{"formula": "La2Ni3In5", "sg": "Cmc21, #36", "xc": "DFT-r2SCAN", "shortest La–Ni distance [angstrom]": 2.64, "shortest Ni–In distance [angstrom]": 2.66}
{"formula": "La2AgInSe5", "sg": "Pnma, #62", "xc": "r²SCAN+rVV10", "shortest Ag–Se distance [angstrom]": 2.57, "shortest In–Se distance [angstrom]": 2.65, "shortest La–Se distance [angstrom]": 3.05}
{"formula": "Ti5Co4Cu", "sg": "P4/mmm", "xc": "DFT-r2SCAN", "shortest Ti–Co distance [angstrom]": 2.59, "shortest Ti–Cu distance [angstrom]": 2.64}
{"formula": "C15H12BrN3O", "sg": "P21, #4", "xc": "r²SCAN+rVV10", "shortest C–H distance [angstrom]": 1.08, "first-neighbor distance r(N–N) [angstrom]": 1.13, "shortest C–O distance [angstrom]": 1.22, "first-neighbor distance r(C–C) [angstrom]": 1.38, "shortest C–Br distance [angstrom]": 1.98}
{"formula": "GaBi", "sg": "P-1, #2", "xc": "r²SCAN+rVV10", "shortest Ga–Bi distance [angstrom]": 2.87}
{"formula": "Ti5MnRu6", "sg": "Immm, #71", "xc": "DFT-r2SCAN", "shortest Ti–Ru distance [angstrom]": 2.61, "shortest Mn–Ru distance [angstrom]": 2.67}
{"formula": "Cu3NbTe3S", "sg": "R3m, #160", "xc": "r²SCAN+rVV10", "shortest Nb–S distance [angstrom]": 2.32, "shortest Cu–S distance [angstrom]": 2.33, "shortest Cu–Te distance [angstrom]": 2.59}
{"formula": "SrEuI4", "sg": "P2/m, #10", "xc": "r²SCAN+rVV10", "shortest Eu–I distance [angstrom]": 3.24, "shortest Sr–I distance [angstrom]": 3.27}
{"formula": "Sc2Pt2Ga3Sn", "sg": "Cm, #8", "xc": "DFT-r2SCAN", "shortest Pt–Ga distance [angstrom]": 2.56, "shortest Pt–Sn distance [angstrom]": 2.68, "shortest Sc–Pt distance [angstrom]": 2.78}
{"formula": "Pd8As2Se", "sg": "C2/m, #12", "xc": "DFT-r2SCAN", "shortest Pd–As distance [angstrom]": 2.42, "shortest Pd–Se distance [angstrom]": 2.61}
{"formula": "YMgScS4", "sg": "Imma, #74", "xc": "DFT-r2SCAN", "shortest Mg–S distance [angstrom]": 2.46, "shortest Sc–S distance [angstrom]": 2.59, "shortest Y–S distance [angstrom]": 2.71}
{"formula": "Rb2SrZrSe4", "sg": "P2/m", "xc": "r²SCAN+rVV10", "shortest Zr–Se distance [angstrom]": 2.69, "shortest Sr–Se distance [angstrom]": 3.03, "shortest Rb–Se distance [angstrom]": 3.30}
{"formula": "Ti2MnIr2AuAl2", "sg": "P-4m2, #115", "xc": "DFT-r2SCAN", "shortest Ti–Ir distance [angstrom]": 2.58, "shortest Ti–Mn distance [angstrom]": 2.58, "shortest Ir–Al distance [angstrom]": 2.61, "shortest Mn–Al distance [angstrom]": 2.61, "shortest Au–Al distance [angstrom]": 2.68}
{"formula": "Zr6MoAu", "sg": "I4/mmm, #139", "xc": "DFT-r2SCAN", "shortest Zr–Au distance [angstrom]": 2.91, "shortest Zr–Mo distance [angstrom]": 2.91, "first-neighbor distance r(Zr–Zr) [angstrom]": 3.09}
{"formula": "TlSrCuCl4", "sg": "P21/m", "xc": "r²SCAN+rVV10", "shortest Cu–Cl distance [angstrom]": 2.23, "shortest Sr–Cl distance [angstrom]": 2.87, "shortest Tl–Cl distance [angstrom]": 3.12}
{"formula": "ScCuZn2", "sg": "Cmcm, #63", "xc": "DFT-r2SCAN", "shortest Cu–Zn distance [angstrom]": 2.46, "shortest Sc–Cu distance [angstrom]": 2.65}